ZnGaPS [R3m] by DFT (r2SCAN) => calculated density 4.12 g/cm³, ΔE vs. competing phases 25 meV per atom, cohesive energy per atom 3.39 eV/atom
fluorite-type CoSi2 [Fm-3m], Cu_{i} by DFT (r2SCAN) (remark: with one Co atom pushed out of its site, with the framework broken) => binding energy (BE) of one additional Cu atom -0.72 eV